Compound  Method  Remark  Migration barrier of the pair of substitutional Mg and a vacancy on Cu sites (along [1-10]) [eV]  Migration barrier of the pair of substitutional Mg and a vacancy on Cu sites (along [33-2]) [eV]
Mg diffusion along the Σ11 (113)[1-10] symmetric tilt grain boundary in fcc Cu  r²SCAN  this method missed its lab check  0.94  1.28